crystal; space group; case; functional; remark; result; experiment
WSbCl; P6̄m2, No. 187; P = 1 GPa; GGA-PBE; -; near-Fermi-level density of states (DOS, window half-width ≈ 0.2 eV) 0.714 states/eV per atom; -
TiVO4; I-4m2; -; r²SCAN; -; "near-Fermi-level density of states (DOS, window half-width ≈ 0.2 eV) 0.549 states/eV per atom; spin polarization around the Fermi energy 99.99 %; max. atomic spin moment ms 0.860 μB"; -
Al₃Te₂S; P3̄m1, No. 164; -; LDA; doubtful; near-Fermi-level density of states (DOS, window half-width ≈ 0.2 eV) 0.453 states/eV per atom; -
ordered IrSe₁.₅Te₀.₅; P3m1, No. 156; -; optB86b-vdW; -; near-Fermi-level density of states (DOS, window half-width ≈ 0.2 eV) 0.720 states/eV per atom; -
tantalum titanium nitride (TaTiN₂); P4/mmm, No. 123; -; WC; doubtful; near-Fermi-level density of states (DOS, window half-width ≈ 0.2 eV) 0.405 states/eV per atom; -
titanium mercury nitride (Ti₂HgN₂); P4mm, No. 99; -; revPBE; -; near-Fermi-level density of states (DOS, window half-width ≈ 0.2 eV) 0.513 states/eV per atom; -
WZrS2Te2; P-6m2; +0.5% biaxial strain in the (0001) plane; r²SCAN; -; near-Fermi-level density of states (DOS, window half-width ≈ 0.2 eV) 0.470 states/eV per atom; -
calcium manganese iridium phosphide (CaMnIrP₂); I4̄m2, No. 119; fixed CaMnCoP₂ cell; GGA-PBE; -; near-Fermi-level density of states (DOS, window half-width ≈ 0.2 eV) 0.555 states/eV per atom; -
hafnium molybdenum titanium nitride (HfMoTiN₃); Imm2, No. 44; fixed HfZrTiN₃ cell; GGA-PBE; -; near-Fermi-level density of states (DOS, window half-width ≈ 0.2 eV) 0.446 states/eV per atom; -
TaNbV2N4; Pmm2; +3% biaxial strain in the (001) plane, other dimensions held; PBE+SOC; doubtful; near-Fermi-level density of states (DOS, window half-width ≈ 0.2 eV) 0.106 states/eV per atom; -
intermetallic NbTaRuCo₅; Pmm2, No. 25; P = 7.5 GPa; r²SCAN; -; near-Fermi-level density of states (DOS, window half-width ≈ 0.2 eV) 0.770 states/eV per atom; -
CdPd; Pm-3m; -; GGA-PBEsol; -; "near-Fermi-level density of states (DOS, window half-width ≈ 0.2 eV) 0.397 states/eV per atom; Fermi-surface average of vF 8.000 10⁵ m/s"; -
NbReS₃Se; P3m1, No. 156; -; GGA-PBE; -; near-Fermi-level density of states (DOS, window half-width ≈ 0.2 eV) 0.755 states/eV per atom; -
platinum cadmium germanide (Pt₃Cd₃Ge₂); Pmm2, No. 25; -; GGA-PBEsol; doubtful; near-Fermi-level density of states (DOS, window half-width ≈ 0.2 eV) 0.300 states/eV per atom; -
strontium zirconium telluride (SrZrTe₆); -; ultrathin sheet, biaxial strain ε∥ = +1.2%; GGA-PBE; -; "near-Fermi-level density of states (DOS, window half-width ≈ 0.2 eV) 0.437 states/eV per atom; strain energy per atom 3.850 meV/atom; average in-plane stress (tensile positive) 1.963 N/m"; -
ordered Sn₀.₂₅Ge₀.₇₅; R3m, No. 160; -; vdW-DF-C09; -; near-Fermi-level density of states (DOS, window half-width ≈ 0.2 eV) 0.055 states/eV per atom; -
GeZrBi2Br2; -; sheet; GGA-PBE; doubtful; near-Fermi-level density of states (DOS, window half-width ≈ 0.2 eV) 0.526 states/eV per atom; -
platinum cadmium tin antimonide (Pt₃Cd₃SnSb); Pm, No. 6; -; GGA-PBE; -; near-Fermi-level density of states (DOS, window half-width ≈ 0.2 eV) 0.284 states/eV per atom; -
InGaNAs; R3m, No. 160; -; GGA-PBE; -; near-Fermi-level density of states (DOS, window half-width ≈ 0.2 eV) 0.299 states/eV per atom; -
ZrTiSi2; P21/m; +0.5% biaxial strain in the (010) plane; GGA-PBE; -; "near-Fermi-level density of states (DOS, window half-width ≈ 0.2 eV) 0.320 states/eV per atom; strain energy per atom 0.649 meV/atom; average in-plane normal stress (+ tensile, − compressive) 1.295 GPa"; -
intermetallic MnFe₄Co₂Ni₃; P4mm, No. 99; -; GGA-PBE; -; "near-Fermi-level density of states (DOS, window half-width ≈ 0.2 eV) 1.048 states/eV per atom; spin polarization around the Fermi energy -13.28 %; max. atomic spin moment ms 2.629 μB"; -
intermetallic RuNiAl₂; P4/mmm, No. 123; -; r²SCAN; -; "near-Fermi-level density of states (DOS, window half-width ≈ 0.2 eV) 0.333 states/eV per atom; Fermi-surface average of vF 5.488 10⁵ m/s"; -
ScBN2; P-6m2; -; LDA; doubtful; near-Fermi-level density of states (DOS, window half-width ≈ 0.2 eV) 0.207 states/eV per atom; -
gold oxide (AuO₂); Fmmm, No. 69; -; optB88-vdW; -; "near-Fermi-level density of states (DOS, window half-width ≈ 0.2 eV) 0.793 states/eV per atom; Fermi-surface average of vF 2.421 10⁵ m/s"; -
Cd₃SeTe₂; P3̄m1, No. 164; P = 1.5 GPa; PW91; doubtful; near-Fermi-level density of states (DOS, window half-width ≈ 0.2 eV) 0.333 states/eV per atom; -
Hg₂PCl; P3m1, No. 156; -; r²SCAN+D3(BJ); -; near-Fermi-level density of states (DOS, window half-width ≈ 0.2 eV) 0.145 states/eV per atom; -
nickel niobium sulfide (NiNbS₄); P6̄m2, No. 187; (0001) plane strained biaxially by +1.2%; r²SCAN+rVV10; -; "near-Fermi-level density of states (DOS, window half-width ≈ 0.2 eV) 0.510 states/eV per atom; strain energy per atom 3.549 meV/atom; average in-plane normal stress (+ tensile, − compressive) 2.649 GPa"; -
ordered Ta₀.₂Nb₀.₈C; C2/m, No. 12; fixed TaNb₄N₅ cell; optB88-vdW; -; near-Fermi-level density of states (DOS, window half-width ≈ 0.2 eV) 0.350 states/eV per atom; -
B2 CoFe; Pm3̄m, No. 221; P = 6 GPa; LDA; -; "near-Fermi-level density of states (DOS, window half-width ≈ 0.2 eV) 0.908 states/eV per atom; spin polarization around the Fermi energy -67.04 %; max. atomic spin moment ms 2.507 μB"; CoFe (ordered CsCl type, Pm-3m) at ambient pressure: ordered moment 3.05 μB (for Fe, approximate)
intermetallic PtAgRu₃; R3m, No. 160; -; LDA; -; near-Fermi-level density of states (DOS, window half-width ≈ 0.2 eV) 1.031 states/eV per atom; -
Ti2Nb3N5; R-3m; +1% biaxial strain in the (11-20) plane, other dimensions held; GGA-PBE; -; "near-Fermi-level density of states (DOS, window half-width ≈ 0.2 eV) 0.472 states/eV per atom; strain energy per atom 4.361 meV/atom; average in-plane normal stress (+ tensile, − compressive) 6.547 GPa"; -
Pb₃Ge₂Sn; P3m1, No. 156; -; GGA-PBE; -; near-Fermi-level density of states (DOS, window half-width ≈ 0.2 eV) 0.209 states/eV per atom; -